Crystal & Symmetry & Theory & Magnetization M [μB per atom] \\
\hline
ScPd$_4$Au$_4$ & I4/mmm & r2SCAN meta-GGA & 0.0 \\
V$_{64}$Al$_{31}$SnC$_{32}$ & P-6m2 & r2SCAN meta-GGA & 0.0 \\